Computed values

Q: What does r2SCAN meta-GGA give for ordered Ba₀.₈₇₅Sr₀.₁₂₅ in Im3̄m?
A: The mass density is 3.41 g/cm3, the cohesion energy is 2.01 eV per atom and the DOS(E_F) is 1.14 per eV per atom.